Relaxed structures from a DFT study of Mg on Al's site next to a vacancy of Al in AlN (P63mc)

They can include metastable forms, forms that only their symmetry keeps from distorting, and reference structures, such as a clean host or a free molecule. Many lattices were held, and may come from another functional. Learned potentials proposed many of the starting structures, and made any amorphous part.

A supercell with the defect (78 Al, 1 Mg and 80 N atoms, charge -1, net moment 1 μB), relaxed in HSE06:
159
Lattice="-12.4285 0 0 6.2142 -5.3817 9.9579 -1.5536 13.4542 0" pbc="T T T"
Al -12.477 1.807 0.033
Al -9.276 1.813 0.031
Al -10.874 4.474 0.001
Al -7.758 4.493 0.001
Al -12.427 7.158 0.002
Al -9.316 7.163 0.005
Al -10.888 9.814 0.031
Al -1.55 9.806 0.048
Al -7.771 9.866 0
Al -9.289 12.586 0.034
Al -6.217 12.56 0.004
Al -3.15 12.588 0.05
N -7.764 -0.894 1.913
N -4.667 -0.897 1.904
N -1.576 -0.881 1.935
N -9.314 1.797 1.909
N -6.217 1.789 1.895
N -3.113 1.796 1.902
N -0.009 1.799 1.915
N -10.876 4.479 1.897
N -7.766 4.486 1.899
N -4.662 4.48 1.892
N -1.555 4.482 1.898
N -9.318 7.17 1.902
N -6.215 7.174 1.9
N -3.109 7.166 1.897
N 0.003 7.167 1.901
N -1.55 9.834 1.934
N -10.877 9.854 1.91
N -7.77 9.868 1.897
N -4.658 9.868 1.901
N -10.875 -0.897 2.028
Al -10.876 0.868 2.477
Al -7.77 0.896 2.506
Al -4.663 0.897 2.492
Al -1.558 0.902 2.511
Al -9.322 3.588 2.494
Al -6.214 3.584 2.484
Al -3.108 3.588 2.489
Al 0.001 3.589 2.499
Al -10.873 6.272 2.49
Al -7.766 6.277 2.507
Al -4.661 6.273 2.483
Al -1.552 6.276 2.488
Al -9.321 8.968 2.491
Al -6.214 8.973 2.482
Al -3.11 8.962 2.495
Al 0.004 8.96 2.512
Al -10.903 11.671 2.478
Al -7.771 11.66 2.496
Al -4.666 11.662 2.5
Al -1.537 11.668 2.456
N -9.305 -1.803 4.4
N -6.212 -1.789 4.392
N -3.113 -1.79 4.394
N -0.019 -1.806 4.393
N -7.767 0.899 4.401
N -4.66 0.896 4.392
N -1.555 0.904 4.405
N 1.551 0.919 4.4
N -9.327 3.587 4.381
N -6.207 3.577 4.372
N -3.104 3.585 4.387
N -0.002 3.594 4.397
N -7.763 6.278 4.405
N -4.651 6.269 4.374
N -1.549 6.275 4.384
N 1.549 6.271 4.379
N -9.32 8.974 4.376
N -6.214 8.982 4.374
N -3.111 8.963 4.39
N 0.005 8.962 4.407
Al 1.55 -0.898 4.926
Al -7.77 -0.9 4.983
Al -4.662 -0.898 4.985
Al -1.552 -0.899 4.975
Al -9.327 1.797 4.986
Al -6.213 1.793 4.987
Al -3.109 1.795 4.985
Al 0.004 1.799 4.984
Al -7.765 4.466 4.991
Al -4.664 4.477 4.967
Al -1.554 4.485 4.983
Al 1.558 4.486 4.986
Al -9.334 7.182 4.992
Al -6.197 7.185 4.976
Al -3.101 7.171 4.97
Al 0.004 7.168 4.988
Al -7.773 9.866 4.969
Al -4.657 9.87 4.971
Al -1.555 9.866 4.975
Al 1.56 9.867 4.987
N -7.762 4.35 6.839
N -6.088 7.248 6.831
N 3 7.242 6.84
N -6.221 -3.585 6.864
N -3.083 -3.561 6.863
N 0.001 -3.59 6.879
N 3.095 -3.568 6.886
N -7.766 -0.898 6.884
N -4.657 -0.905 6.886
N -1.551 -0.888 6.879
N 1.546 -0.896 6.858
N -6.198 1.767 6.884
N -3.108 1.791 6.884
N -0.003 1.8 6.885
N 3.096 1.772 6.885
N -4.66 4.472 6.862
N -1.557 4.481 6.886
N 1.555 4.484 6.887
N -3.077 7.176 6.862
N -0.016 7.17 6.884
Mg -7.741 6.291 7.434
Al -4.646 6.288 7.406
Al -6.195 8.978 7.406
Al -6.216 -1.801 7.466
Al -3.097 -1.789 7.467
Al 0.002 -1.793 7.451
Al 3.097 -1.783 7.454
Al -7.768 0.896 7.464
Al -4.655 0.886 7.473
Al -1.551 0.901 7.465
Al 1.547 0.888 7.456
Al -6.221 3.57 7.46
Al -3.113 3.586 7.469
Al 0.005 3.592 7.472
Al 3.12 3.575 7.465
Al -1.552 6.277 7.471
Al 1.556 6.294 7.466
Al -3.105 8.967 7.454
Al 0.001 8.967 7.46
Al 3.092 8.97 7.461
N -4.66 -4.231 9.287
N -4.446 6.151 9.286
N -1.549 -4.483 9.364
N 1.551 -4.484 9.368
N 4.646 -4.474 9.377
N -6.223 -1.788 9.369
N -3.095 -1.783 9.371
N 0 -1.794 9.361
N 3.101 -1.788 9.364
N -4.655 0.886 9.374
N -1.549 0.899 9.367
N 1.546 0.891 9.364
N 4.659 0.894 9.369
N -6.212 3.565 9.374
N -3.105 3.572 9.372
N 0 3.591 9.374
N 3.099 3.567 9.375
N 4.457 6.157 9.438
N -1.55 6.279 9.374
N 1.537 6.282 9.376
Al 0.005 -3.584 9.952
Al 3.096 -3.579 9.956
Al 1.549 -0.898 9.951
Al 4.653 -0.895 9.955
Al 0.001 1.797 9.956
Al 3.099 1.781 9.954
Al 1.562 4.489 9.956
